Compound  Space group  Case  experimental value  Method  Remark  Result
HfSeTe  P3m1  two-dimensional crystal, 2L  -  optB86b-vdW  -  cleavage energy Ecl 0.4 J m-2
Ba2Li2CS  P-6m2  -  -  r2SCAN  -  E_form -0.5 eV/atom
TiNi2In  Fm-3m  Hf at the Ti position, Hf doping level: 25%  -  r2SCAN  -  DOS within ~0.4 eV of EF 0.716 states/eV per atom
GaAlPAs  Pmm2  neutral P vacancy (site 2 of 3), 24-atom cell, chemical potentials of the pure elements  -  vdW-DF-cx  doubtful: it includes the strain energy of another functional's geometry  E_f 3.1 eV
Ba4Nb2O9  P6_3/m  neutral Ba vacancy (site 3 of 3), 30-atom cell, chemical potentials of the pure elements  -  PBE  doubtful: it includes the strain energy of another functional's geometry  E_f 7.8 eV
Mo3ReS8  Pmm2  neutral Mo vacancy (site 3 of 3), 24-atom simulation cell  -  optB88-vdW  -  DOS within ~0.4 eV of EF 0.633 states/eV per atom
InGa2AlP3As  Cm  -  -  HSE06@PBE  -  theoretical energy band gap 1.4 eV
CdZnCl2Br2  Cm  sheet, 1 layer  -  r2SCAN+D3(BJ)  -  electron effective mass 0.41 mₑ
InGa2AlAs4  P-4m2  Ti at the In position, 1 out of 4  -  r2SCAN  -  lattice parameter along the a axis 4.057 angstrom; unit-cell parameter c 11.64 angstrom; doped-site bond distance d_avg, averaged over the 4 nearest neighbours 2.525 angstrom; relative change in volume per atom -0.777 %
FeI2  -  Ga at the Fe position in a sheet, in-plane strain εxx = εyy = +0.5%, 8.33% Ga  -  PBE  not the ground state  workfunction 4.9 eV
YAg3AuIn  R3m  -  -  LDA  -  crystallographic density Dx 10.66 g/cm3; average nearest-neighbour interatomic distance 2.849 angstrom; lattice parameter along the a axis 5.388 angstrom; unit-cell parameter c 13.46 angstrom; average nearest-neighbor distance around Ag (CN = 6) 2.706 angstrom; average nearest-neighbor distance around Au (CN = 6) 2.729 angstrom
(110)-oriented InLiO surface  P4/mmm  10.4 Å thick film  -  PBEsol  -  DOS within ~0.2 eV of EF 0.144 states/eV per atom
alpha-quartz SiO2  P3221  -  formation enthalpy -910.94 kJ/mol (alpha, 298 K)  LDA  doubtful: it includes the strain energy of another functional's geometry  E_form -3.1 eV/atom
HfZrS4  P2/m  two-dimensional crystal, 2L  -  HSE06@PBE  -  E_vac − E_VBM 6.9 eV
(100)-oriented Pb2SnSeTe2 surface  Imm2  4.4 Å thick film  -  PBEsol  -  E_vac − E_VBM 4.3 eV
InGaSe2  -  Zn substituting for In in a sheet, 1 in 9  -  HSE06  -  theoretical largest eigenvalue gap in the neighborhood of the Fermi level 1.281 eV; theoretical ε(lowest unoccupied) − ε(highest occupied) 0.466 eV; maximum atom-resolved spin moment 0.145 μB
(010)-oriented TaNbAsP surface  Pc  9.6 Å thick film  -  PBE  -  workfunction 4.1 eV
LaRu2Si2  I4/mmm  Ga at the Si position, 1 out of 10  -  r2SCAN  -  DOS within ~0.4 eV of EF 0.449 states/eV per atom
(11-20)-oriented 3R-CuInO2 surface  -  6.6 Å thick film  -  r2SCANh  -  electron affinity χ 3.8 eV
(100)-oriented GaAl3 surface  P2_1/m  13.3 Å thick film  -  PBEsol+D3(BJ)  -  workfunction 4.2 eV
fluorite-type ScH2  Fm-3m  -  -  r2SCAN+rVV10  -  DOS within ~0.2 eV of EF 0.223 states/eV per atom; mean Fermi velocity ⟨vF⟩ 5.953 10⁵ m/s
(100)-oriented SrBiO2Br surface  Cmcm  5.9 Å thick film  -  PBE  -  average nearest-neighbour interatomic distance 2.419 angstrom; slab thickness d between the centres of the outermost atoms 9.015 angstrom; shortest interatomic distance 2.083 angstrom
TiTaTe4  P-3m1  Zr at the Ti position, 1 out of 4  -  rev-vdW-DF2  -  lattice parameter along the a axis 3.732 angstrom; unit-cell parameter c 13.42 angstrom; doped-site bond distance d_avg, averaged over the 6 nearest neighbours 2.852 angstrom; relative change in volume per atom 1.493 %
NiAl  R-3m  neutral antisite Ni on the Al sublattice, biaxially strained by +1.6% in the (0001) plane ({111} in cubic notation), cell of 32 atoms  -  PBE  -  average outward movement of the atoms coordinating the defect site -0.043 angstrom; max. displacement of host atoms 0.104 angstrom
WMoS4  P-6m2  Cr at the Mo position, +3% (0001) epitaxial strain, dopant fraction 1/4  -  PBE+D3(BJ)  doubtful  theoretical ε(lowest unoccupied) − ε(highest occupied) 0.109 eV
CsKHCl  P4mm  Se at the Cl position, 1 out of 8  -  PBEsol  -  lattice parameter along the a axis 4.369 angstrom; unit-cell parameter c 6.827 angstrom; doped-site bond distance d_avg, averaged over the 6 nearest neighbours 3.231 angstrom; relative change in volume per atom 0.075 %
Zr2IrPdNi4Si8  Pm  -  -  PET-OMat-S (machine-learned potential)  -  average volume per atom 14 Å3/atom
Al2TaNbO8  Cm  neutral Al vacancy (site 1 of 2), 36-atom cell, chemical potentials of the pure elements  -  SevenNet-0 (machine-learned potential)  -  E_f 12.1 eV
silver subfluoride (Ag2F)  -  (11-20) surface, 4.4 Å thick film  -  LDA  -  workfunction 4.8 eV
Si2C3  I-4m2  neutral C vacancy (site 4 of 4), 50-atom simulation cell  -  HSE06@PBE  -  theoretical largest eigenvalue gap in the neighborhood of the Fermi level 1.534 eV; theoretical ε(lowest unoccupied) − ε(highest occupied) 1.534 eV
PbGe2SiO8  C2  N at the O position (site 4 of 4), N doping level: 6.25%  -  HSE06@PBE  -  theoretical ε(lowest unoccupied) − ε(highest occupied) 2.852 eV; net spin magnetization integrated over the cell 1 μB; maximum atom-resolved spin moment 0.339 μB
Cd3ZnS4  P-43m  -  -  Stillinger-Weber (force field)  -  average volume per atom 24 Å3/atom